Computed values

When Ba2SrFeN3 (barium strontium iron nitride) (R-3) is calculated with DFT (r2SCAN), the E_compound − E_competing phases is 14 meV atom⁻¹.